Simulation summary

| compound | symmetry | method | result |
|---|---|---|---|
| Mg$_{2}$Hf$_{2}$Rh$_{3}$ | #166 | r²SCAN | shear modulus 47.2 GPa; Young's modulus 125 GPa; Poisson ratio 0.32; density 9.36 g/cm³; hydrostatic bulk modulus 113 GPa; universal anisotropy index 0.83 |
| LiSb$_{2}$F$_{7}$ | #62 | r2SCAN+rVV10 | energy above hull 0.0 meV/atom; cohesive energy 4.00 eV/atom; density 4.50 g/cm³; formation energy with spin-orbit coupling -2.650 eV/atom |